DFT results

[ωB97M-V/SMD//B3LYP-D4] the second transition state in the aqueous cleavage of the Zr-O bond of Zr(OH)3-OZr(OH)3 (a cluster model of ZrO2) by HF, 6 further explicit waters, etchant at 1 mol/L, a path on which the metal first binds the new group; at this point: 2 H transfers: Zr-O Wiberg bond order (bond to the leaving group) = 0.57, intrinsic atomic orbital charge on the central Zr = 1.75 e, intrinsic atomic orbital charge on the leaving O = -0.85 e
[ωB97M-V/SMD//B3LYP-D4] first intermediate in HF-induced Zr–O bond rupture in water for a ZrF3–OZr(OH)3 cluster representing ZrO2, 3 further explicit waters, etchant at 1 mol/L, a path on which the metal first binds the new group; at this point: with the bond whole and a new group other than water on the metal: Zr-O Wiberg bond order (bond to the leaving group) = 0.91, intrinsic atomic orbital charge on the central Zr = 1.82 e, intrinsic atomic orbital charge on the leaving O = -0.81 e
[ωB97M-V/SMD//B3LYP-D4] the third intermediate in the aqueous cleavage of the Zr-O bond of Zr(OH)3-OZr(OH)3 (a cluster model of ZrO2) by HF2⁻, no further explicit waters, etchant at 1 mol/L, a path on which the metal first binds the new group; at this point: with the bond whole and a new group other than water on the metal: Zr-O Wiberg bond order (bond to the leaving group) = 0.46, intrinsic atomic orbital charge on the central Zr = 1.85 e, intrinsic atomic orbital charge on the leaving O = -0.84 e
[ωB97M-V/SMD//B3LYP-D4] third transition state in the aqueous cleavage of the Zr-O bond of Zr(OH)3-OZr(OH)3 (a cluster model of ZrO2) by HO2⁻ (keeping its O-O bond), 3 further explicit waters, etchant at 1 mol/L, a path on which the metal first binds the new group; at this point: H transfer: Zr-O Wiberg bond order (bond to the leaving group) = 0.47, intrinsic atomic orbital charge on the central Zr = 1.70 e, intrinsic atomic orbital charge on the leaving O = -0.85 e